Computed values

Formula; Space group; System; Method; Result
MgV4O4(PO4)4; P-1; -; r2SCAN+U; hole mass (at 33° from the normal to the bc plane) 8.0 m_e
I2O8RbV; #2; -; r²SCAN; "nearest neighbours (V–O) 1.63 Å; nearest neighbours (I–O) 1.78 Å; nearest neighbours (Rb–O) 2.96 Å"
Ba3NiON2; P4/mmm; -; r2SCAN shifted to the HSE06 gap; "calculated onset above band gap 0.18 eV; onset of direct absorption at 10 per μm 2.34 eV; direct absorption at 589 nm 0.86 per μm; efficiency of an ideal solar cell 0.5 μm thick by direct absorption 20.0 %"
MgCu2Ga; P63/mmc; -; r²SCAN; "reflectance (450 nm) 55 %; reflectance (550 nm) 67 %; reflectance (633 nm) 61 %; reflectance (650 nm) 61 %"
Ag3Au2Ca; #12; -; r²SCAN; resistivity times mean free path along worst axis 26.5 ×10⁻¹⁶ Ω m²
H2TeO4; Pc; -; r2SCAN+rVV10; "field gradient Vzz (Te) -10.7 ×10²¹ V/m²; field gradient's asymmetry (Te) 0.21"
B4MgNi; #65; -; r²SCAN; "elastic constant (C11) 488 GPa; elastic constant (C12) 89.6 GPa; elastic constant (C13) 75.9 GPa; elastic constant (C22) 453 GPa; elastic constant (C23) 94.6 GPa; elastic constant (C33) 312 GPa"
W3O8; Cmmm; -; r2SCAN+U; "wavelength (dip in reflectance) 590 nm; reflectance (dip in reflectance) 8 %"
ClFH2Rb4; #10; -; r2SCAN+rVV10 shifted to the HSE06 gap; "refractive index at long wavelengths 1.56; electronic permittivity 2.43; refractive index at 589 nm 1.59; birefringence at long wavelengths 0.007; birefringence at 589 nm 0.009; Abbe number 28"
B4FeSc; #55; -; r²SCAN; "mean Bader basin volume (Sc) 9.1 Å³; mean Bader basin volume (Fe) 9.3 Å³; mean Bader basin volume (B) 8.2 Å³"
C26H18Cl2N2Pd; #2; -; r2SCAN+rVV10; "electrons per atom (filled shells, C 2p) 2.8; band centre from the valence band top (filled shells, C 2p) -5.03 eV; electrons per atom (filled shells, Cl 3p) 5.6; band centre from the valence band top (filled shells, Cl 3p) -1.85 eV"
NiPd2Sc4; #166; -; r²SCAN; "quadrupole coupling size (Pd) 16.5 MHz; highest NQR line (Pd) 4.96 MHz"
C16H14Br2N2O2; #14; -; r2SCAN+rVV10; "electrons per atom (filled shells, C 2p) 2.7; band centre from the valence band top (filled shells, C 2p) -4.96 eV; electrons per atom (filled shells, H 1s) 0.7; band centre from the valence band top (filled shells, H 1s) -5.92 eV; electrons per atom (filled shells, O 2p) 4.7; band centre from the valence band top (filled shells, O 2p) -3.34 eV"
B2BiF10H; #11; -; r2SCAN with spin–orbit coupling; "valence spin splitting 0.00 meV; valence spin splitting coefficient α 0.00 eV Å; conduction spin splitting 0.00 meV; conduction spin splitting coefficient α 0.00 eV Å"
CaIrF6·2H2O; #14; 193Ir Mössbauer effect; r²SCAN; isomer shift against Ir metal (Ir) -1.71 mm/s
RuSSe; #198; -; HSE06; calculated band gap 1.4 eV